First-principles data

Crystal & Symmetry & Method & Surface energy σ [J m-2] \\
\hline
(110)-oriented BiPdS surface & P2$_{1}$3 & RPBE & 0.44 \\